DFT results

LaRu$_{3}$Si$_{2}$ (P6/mmm) by r²SCAN => CIELAB lightness L* 74, CIELAB a* (+ red, − green) 3, b* (CIELAB color) -1, C* 4
V5Al2C3 (R-3m) by r²SCAN => CIELAB lightness L* 73, CIELAB a* (+ red, − green) 3, b* (CIELAB color) -3, C* 5